First-principles data

Q: What does r2SCAN give for Mg6Rh5Zn [Immm]?
A: The permittivity at 633 nm (ε1) is -10 and the permittivity at 633 nm (ε2) is 19.

Q: What does r2SCAN give for TaAlB4 [P6/mmm]?
A: The permittivity at 633 nm (ε1) is 8.3 and the permittivity at 633 nm (ε2) is 23.

Task: estimate the r2SCAN result for Ca2Au15Bi2 [R-3m].
Answer: permittivity at 633 nm (ε1) -11 and permittivity at 633 nm (ε2) 15

Q: What does r2SCAN give for Ca2Rh3IrGe4 [P-4m2]?
A: The permittivity at 633 nm (ε1) is 1.5 and the permittivity at 633 nm (ε2) is 16.